DFT results

Ti₃Cu₂O (001) (P4₁32, #213) (t_film = 10.0 Å) was studied in BEEF-vdW, where its DOS within ~0.2 eV of E_F equals 1.029 states/eV per atom.

Within LDA, Pd₃AuCu (C2/c, #15) is found to have a DOS within ~0.2 eV of E_F of 1.137 states/eV per atom.

Within r²SCAN+SOC, D019 Ti₃Sn (101̄0) (P6₃/mmc, #194) (t_film = 10.1 Å) is found to have a DOS within ~0.2 eV of E_F of 1.356 states/eV per atom.

Within r²SCAN+SOC, CaPtAl2 (R3m) is found to have a DOS within ~0.2 eV of E_F of 0.386 states/eV per atom and a ⟨v_F⟩ of 7.034 10⁵ m/s.

Ca₂Ni (Cmcm, #63) was studied in HSE06, where its DOS within ~0.2 eV of E_F equals 0.528 states/eV per atom.

Within PBEsol, D019 Ni₃In (101̄0) (t_film = 4.6 Å) is found to have a DOS within ~0.2 eV of E_F of 1.297 states/eV per atom, a spin polarisation near the Fermi level of -55.48 % and a maximum atom-resolved spin moment of 0.425 μB.

The (100) surface plane of In₃SbTe₂ (indium antimony telluride) (Immm, #71) (t_film = 8.6 Å) was studied in PBEsol, where its DOS within ~0.2 eV of E_F equals 0.285 states/eV per atom.

Within LDA, YCu₂As₂ (112̄0) (P3̄m1, #164) (t_film = 4.0 Å) is found to have a DOS within ~0.2 eV of E_F of 0.635 states/eV per atom.

TaMo₆ (R3̄m, #166) was studied in PBEsol, where its DOS within ~0.2 eV of E_F equals 0.508 states/eV per atom.

Within LDA, MgHfAs₂ (112̄0) (R3̄m, #166) (t_film = 11.4 Å) is found to have a DOS within ~0.2 eV of E_F of 0.137 states/eV per atom.

CoPdNi₂ (112̄0) (P6̄m2, #187) (t_film = 6.4 Å) was studied in vdW-DF-C09, where its DOS within ~0.2 eV of E_F equals 1.341 states/eV per atom, its spin polarisation near the Fermi level equals -70.74 % and its maximum atom-resolved spin moment equals 1.962 μB.

Within HSE06, Hf₄SnC₂Se (112̄0) (P6̄m2, #187) (t_film = 5.0 Å) is found to have a DOS within ~0.2 eV of E_F of 0.488 states/eV per atom.